Q: What does r2SCAN+rVV10 give for Rb3YBi2S6 (C2/m)?
A: The electron effective mass is 0.63 m_e.

Task: estimate the r2SCAN meta-GGA result for O2Zr5 (C2/c).
Answer: electrons per atom (filled shells, Zr 4d) 2.9, band centre from the Fermi level (filled shells, Zr 4d) -1.79 eV, electrons per atom (filled shells, O 2p) 4.8 and band centre from the Fermi level (filled shells, O 2p) -7.02 eV

Task: estimate the r2SCAN+rVV10 result for I2Pb2Po (R-3m).
Answer: electron effective mass 0.26 m_e

Task: estimate the r2SCAN meta-GGA result for MgP2Rh5Sc (P4/mmm).
Answer: reflectance (450 nm) 54 %, reflectance (550 nm) 62 %, reflectance (633 nm) 65 % and reflectance (650 nm) 65 %

Q: What does r2SCAN+U+rVV10 give for Al2Cl6I2Mn (C2/m)?
A: The sizes of spin moments (with spin-orbit coupling, Mn) is 4.49 μB.

Task: estimate the r2SCAN meta-GGA result for IrNi2Zn (Pmm2).
Answer: volume 12 Å³/atom

Task: estimate the r2SCAN+rVV10 result for Br2CeGdO2 (P4mm).
Answer: energy above hull 12 meV/atom, cohesive energy 6.09 eV/atom and density 6.63 g/cm³

Q: What does r2SCAN meta-GGA give for CuFrO2 (Cmcm)?
A: The mean Bader charge (Fr) is 0.88 e, the mean Bader charge (Cu) is 1.21 e and the mean Bader charge (O) is -1.04 e.